{"formula": "an isolated pair of neutral Ba and Au atoms", "case": "lowest electronic state found, the interaction energy over the bare nuclei's repulsion", "xc": "scalar-relativistic r2SCAN", "remark": "not checked against measurements", "interatomic screening function at 0.4 Å separation": 0.0578, "interatomic screening function at 0.45 Å separation": 0.0455, "interatomic screening function at 0.5 Å separation": 0.0366, "interatomic screening function at 0.6 Å separation": 0.0244, "interatomic screening function at 0.7 Å separation": 0.0164, "interatomic screening function at 0.8 Å separation": 0.0114}
{"formula": "amorphous In-Ga-Zn-O (In:Ga:Zn = 2:1:1)", "case": "O atom (bonded to 1 In and 2 Zn; 3.75 Å from the defect) at interstitial H (charge -1; as a hydroxyl; nearest metals In at 2.5 Å, Zn at 2.5 Å, In at 2.6 Å, In at 2.6 Å and Zn at 2.7 Å)", "xc": "HSE06 on r2SCAN geometries", "remark": "such values missed their lab check; a learned potential made the glass; metals trap two of the electrons, and in HSE06 such forms are almost never as stable as charge +1", "¹⁷O quadrupolar coupling constant C_Q [MHz]": 4.15}
{"formula": "clean W(110)", "case": "reaction Mo(C6H6)2 → C12H11Mo* + H* (by C-H scission), in-plane cell area 1.13 nm²", "xc": "RPBE//r2SCAN+rVV10", "remark": "r2SCAN+rVV10 missed its lab check on barriers; crowded by its periodic images; the adsorbed molecule has a nearly broken bond", "activation barrier from the adsorbed state [eV]": 1.21}
{"formula": "polar orthorhombic (Pca21) Hf0.5Zr0.5O2 with C on 6.25% of the cation sites", "case": "stress-free, one quasi-random Hf15Zr15C2O64 cell", "xc": "HSE06 hybrid DFT", "remark": "not checked against measurements", "a-axis lattice parameter [Å]": 5.255, "b lattice parameter [Å]": 5.058, "lattice parameter c [Å]": 5.072}
{"formula": "monoclinic (P21/c) HfO2 with Al on 6.25% of the cation sites and V on 6.25% of the cation sites", "case": "stress-free, one quasi-random Hf28Al2V2O64 cell", "xc": "HSE06 hybrid DFT", "remark": "not checked against measurements", "smallest of the three pseudocubic lattice parameters [Å]": 5.093, "second-longest pseudocubic lattice parameter [Å]": 5.103, "length of the longest pseudocubic cell edge [Å]": 5.326}
{"formula": "bare Si(100), with buckled dimers (p(2×2))", "case": "O atom (bonded to C, and to Si of the surface) of intact adsorbed EtCOOH, coverage 0.85 per nm²", "xc": "HSE06 ΔSCF on r2SCAN+rVV10 geometries", "O 1s XPS binding energy referred to the vacuum level of the surface before adsorption and calibrated to a single measured peak [eV]": 536.04}
{"formula": "Hf(NH2)Br on Hf/N-terminated HfN(100)", "xc": "rev-vdW-DF2", "remark": "this method missed its lab check; the program warned about an electronic state", "formation energy referenced to solid Hf and gas-phase HBr, NH3 and H2 [eV]": -3.43}
{"formula": "cubic Al2Sc", "sg": "Fd-3m", "case": "random distribution of Sc on the Al sublattice, Al-site fraction 9%, overall site fraction 5.9/100", "xc": "r2SCAN on PBEsol geometries", "g(EF), electronic density of states per atom at the Fermi level [states/(eV atom)]": 0.63}
{"formula": "am-InGaZnO4", "case": "O atom (bonded to 2 In, 1 Ga and 1 Zn; to 2 In and 1 Ga without the defect; 3.44 Å from the defect) at an O vacancy (charge 0; the missing O was bonded to 3 In and 1 Ga; nearest metals In at 1.5 Å, In at 2.1 Å, Ga at 2.5 Å, In at 2.8 Å and Ga at 3.5 Å)", "xc": "r2SCAN meta-GGA", "remark": "not checked against measurements; a learned potential made the glass; with the core hole its sign may differ", "initial-state chemical shift of the O 1s binding energy from its mean in the defect-free film [eV]": -0.12, "initial-state O 1s core-level binding energy shift relative to the same atom in the defect-free structure [eV]": 0.23}
{"formula": "aqueous ligand exchange [GaF(H2O)5]²⁺ + F⁻ → [GaF2(H2O)4]⁺ + H2O", "xc": "ωB97M-V/SMD//B3LYP-D4 with 12 explicit outer waters", "remark": "this method missed its lab check; the method's mean absolute error on like measurements is 1.8 log units", "lg K for complex formation at 25 °C": 1.8, "standard molar Gibbs energy of reaction at 25 °C [kJ mol⁻¹]": -10.2}
{"formula": "indium-doped wurtzite AlN (16.7% of cation sites) with dopants only in alternate basal planes", "case": "mechanically free, Al40In8N48 cell, lowest of the unconstrained pathways found for reversing the polarization of 48 formula units", "xc": "DFT-LDA", "remark": "not checked against measurements", "ferroelectric switching barrier [meV per formula unit]": 97.7}
{"formula": "Si dangling bond back-bonded to one Ge, one O and one Si near the interface of HfO2/SiO2 on Si0.75Ge0.25(001) pseudomorphically strained to Si", "case": "0.6 Å into the Si0.75Ge0.25 from interface 1, the upper (001) face of Si0.75Ge0.25 against SiO2, total charge 0, reaction: Si-H + NH3 → Si-NH2 + H2", "xc": "RPBE", "remark": "one path at one site in one model; an end point may not be fully relaxed; not checked against measurements", "barrier for the forward reaction [eV]": 3.75}